First-principles data

We ran DFT-r2SCAN on the (110) surface of Ba2As (Fm-3m) (10.9 Å film) and found that its surface energy σ is 0.47 J/m².
When a (110) slab of scandium bismuth selenide (Sc$_{5}$Bi$_{4}$Se) (I4/mmm) (11.7 Å film) is calculated with DFT-HSE06 (remark: doubtful: it includes the strain energy of another functional's geometry), the surface energy σ is 0.41 J/m².